| compound | symmetry | case | functional | remark | result |
|---|---|---|---|---|---|
| acid dissociation [VO(O2)(H2O)4]⁺ ⇌ [VO(O2)(OH)(H2O)3] + H⁺ in water | - | ligand, in any protonation state: peroxide | DLPNO-CCSD(T)/CBS//B3LYP-D4 plus ωB97M-V/SMD solvation with no outer waters and a literature proton hydration energy | the same calculation in ωB97M-V/SMD missed its lab check; the method's mean absolute error on like measurements is 4.4 log units | pKa at 25 °C 4.3 |
| monoclinic HfO2(010) sandwiched between TiN(001) electrodes with an excess of 3.7 O atoms/nm² | - | Hf atom (bonded to 5 O at 1.99 to 2.19 Å and 1 F at 2.02 Å; bonded to the added F; 3.6 Å into the monoclinic HfO2(010) from the electrode's outer plane) at interstitial F (2.6 Å into the monoclinic HfO2(010) from the electrode's outer plane) in a stack | LAK ΔSCF on r2SCAN geometries | atoms' shifts narrowly missed their lab check; one small model of the interface; includes a wider rearrangement of the stack; the shift's zero is unsure by a few tenths of an eV; the frozen core made Hf's shifts 21% too large in test molecules | core-level Hf 4f binding-energy shift (relative to the mean line 3 to 5.5 Å from the metal in the monoclinic HfO2(010) without the defect) -0.44 eV |
| 4H-silicon carbide | P6_3mc, hexagonal | Zn at the C position (ZnC), hexagonal C position in the 4H lattice, charge q = +1, 3 unpaired e⁻, free-carrier scattering omitted, defects at 1E20/cm3 | PBEsol (partly with r2SCAN force constants) + T-matrix and Boltzmann transport | the same calculation in r2SCAN missed its lab check on dopants that give free carriers; the defect's scattering is probably a little low; leaves out scattering by the defect's spin or reorientation; from a small supercell, whose images affect the defect strongly | mean phonon-defect scattering rate from the force-constant change alone (2 THz) 0.34 ns⁻¹; mean phonon-defect scattering rate from the force-constant change alone (3 THz) 2.0 ns⁻¹; mean phonon-defect scattering rate from the force-constant change alone (4 THz) 8.8 ns⁻¹; mean phonon-defect scattering rate from the force-constant change alone (6 THz) 260 ns⁻¹; mean phonon-defect scattering rate from the force-constant change alone (8 THz) 130 ns⁻¹; mean phonon-defect scattering rate from the force-constant change alone (12 THz) 110 ns⁻¹ |
| Si(100)-p(2×2) (clean, buckled dimers) | - | Cl atom (in CH3AlCl; bonded to Al) of reacted AlMe2Cl (split into CH3AlCl (on Si) and CH3 (on Si)), areal coverage of 0.85 per square nanometer | r2SCAN+rVV10 | other products may be lower | bond length Cl-Al 2.13 Å; height above the adsorbate-free surface's top heavy atom 3.3 Å |
| cleavage of the Si-N bond in Si(NH2)3-N(SiH3)2 (Si3N4 cluster model) by aqueous F⁻ in the presence of NH4⁺ | - | 3 additional explicit water molecules, 1 M preassociated etchant, associative pathway | PBE0-D3(BJ)/SMD//B3LYP-D4 | this method missed its lab check; probably overstates the barrier, as another protonated group would leave first; ωB97M-V's Si-N barriers are far below those from measured etch rates | Gibbs energy barrier at 25 °C (largest rise from the reactants or any minimum reached first) 68.4 kJ/mol; log10 of the Eyring rate per bond in s⁻¹ (25 °C, 1 mol/L of preassociated etchant) 0.8 |
| bare Cu(111) | - | pentakis(dimethylamido)tantalum adsorbed, 0.88 nm² cell | transition-state theory on optB88-vdW//r2SCAN+rVV10 | not checked against measurements; crowded by its periodic images | Arrhenius activation energy of molecular desorption (250 °C) 1.31 eV; log10 of the rate constant of molecular desorption in s⁻¹ (150 °C) 2.6; log10 of the rate constant of molecular desorption in s⁻¹ (250 °C) 5.6; log10 of the rate constant of molecular desorption in s⁻¹ (350 °C) 7.6; log10 of the rate constant of molecular desorption in s⁻¹ (450 °C) 9.1 |
| amorphous HfO2 with 6.7 OH groups/nm² | - | surface Hf atom (bonded to 6 O, and to S of the adsorbate; 3.3 Å below the adsorbate-free surface's top heavy atom) beside intact adsorbed PhSH, areal coverage of 0.84 per square nanometer | r2SCAN on r2SCAN+rVV10 geometries | one small patch, and a learned potential made the glass | Bader charge of Hf (ground state) 2.60 e; Bader charge of Hf (with the core hole, counting its charge) 2.73 e |
| the gas-phase ion-pair formation e⁻ + PdCp(allyl) → PdCp⁺ + allyl⁻ + e⁻ | - | - | ωB97M-V//ωB97X-D3(BJ) | not checked against measurements | thermochemical threshold energy at 0 K 9.28 eV |
| P21/c Hf0.5Zr0.5O2 with 12.5% of the cations replaced by Gd and 12.5% by Nb | - | stress-free, Hf12Zr12Gd4Nb4O64 SQS supercell, one configuration | HSE06 on r2SCAN+rVV10 geometries | not checked against measurements | energy relative to the polar Pca21 phase -37.0 meV per formula unit |
| monoclinic ZrO2(-111) with a bridging hydroxyl coverage of 4.5 OH/nm² | - | reaction O-H* + O-Zr(C5H5)(NMe2)2* → (O)2Zr(C5H5)(NMe2)* + HNMe2 (later ligand exchange; following O-H* + ZrCp(NMe2)3 → O-Zr(C5H5)(NMe2)2* + HNMe2; the grafted Zr is bonded to two O of the surface), lateral cell area of 1.33 nm² | r2SCAN+rVV10 | may be largely strain | zero-point correction to the reaction energy (to the separated products) -0.05 eV |
| amorphous TiO2 with 4.1 OH/nm² | - | reaction O-H* + MoO2Cl2 → O-MoO2Cl* + HCl at a full inhibitor layer of trimethoxy(propyl)silane (bound by Si(nPr)(OMe)3 + H* → SiC5H13O2* + CH4O; 2.0 per nm²), slab cell with a surface area of 1.46 nm² | rev-vdW-DF2//r2SCAN+rVV10 | not checked against measurements; from a constrained structure, not a true saddle; one patch of a glass that a learned potential made; the products lie above the transition state | transition-state energy (relative to the separated reactants) -0.54 eV; shift of the transition-state energy by the inhibitor (inhibited less uninhibited surface, each at its best site) 0.08 eV |
| O interstitial in an amorphous In-Ga mixed oxide (In:Ga = 3:1 by moles of metal) | - | relative to (1/2)O2 with EF at the CB minimum, site whose relaxed q = 0 state is a peroxy group, bonds in Å: first O to Ga 1.95 and In 2.22, second O to Ga 1.93 and In 2.33 | DFT-HSE06 | a learned potential made the glass; not checked against measurements, and a related check on crystals missed; one site in one model | formation energy (charge 0) 1.09 eV; formation energy (charge -2) 0.16 eV |
| initially bare bixbyite Y2O3(111), after adsorbing 4.6 HF per nm² | - | removal of one surface atom as H2O(g), 1.94 nm² cell | rev-vdW-DF2//r2SCAN+rVV10 | not checked against measurements; a rebuilt layer, which a real surface needn't reach; an upper bound | removal energy (at the easiest site found, with any ligands taken from the surface) 1.65 eV |
| amorphous SiO2 with 4.1 OH/nm² | - | reaction O-H* + HfCl4 → O-HfCl3* + HCl at a full inhibitor layer of 1,2,4-triazole (bound by triazole + OH* → C2H2N3* + H2O; 3.4 per nm²), less one molecule per cell,, 1.45 nm² surface unit cell, gas-phase pressure of 10 Pa | transition-state theory on HSE06-D3(BJ)//r2SCAN+rVV10 | not checked against measurements; one patch of a glass that a learned potential made; the slab has a lower form; with estimated vibrations | log10 of the net rate per site in s⁻¹, ignoring competing reactions (150 °C) 3.8; log10 of the net rate per site in s⁻¹, ignoring competing reactions (250 °C) 4.1; log10 of the net rate per site in s⁻¹, ignoring competing reactions (350 °C) 4.1 |
| amorphous InGaZnO_x (In/Ga/Zn molar ratio 2/1/3) | - | O atom (bonded to 2 In and 2 Zn; to 1 In and 2 Zn without the defect; 3.39 Å from the defect) at interstitial H (charge +1; as a hydroxyl; nearest metals Zn at 2.3 Å, Zn at 2.3 Å, Zn at 2.7 Å, Zn at 2.7 Å and Ga at 2.8 Å) | DFT-r2SCAN | such values missed their lab check; a learned potential made the glass | quadrupole coupling C_Q of ¹⁷O -1.99 MHz; field-gradient asymmetry η 0.44 |
| zinc-blende GaP | F-43m | W on Ga's site, charge +1, 2 unpaired electrons, no free-carrier scattering, 1e20 defects/cm³ | HSE06 (partly with r2SCAN force constants) + T-matrix and Boltzmann transport | the same calculation in r2SCAN missed its lab check on dopants that give free carriers; leaves out scattering by the defect's spin or reorientation; from a small supercell, whose images affect the defect strongly | lattice thermal conductivity at 300 K (with only the defect's mass change) 39.0 W/(m K) |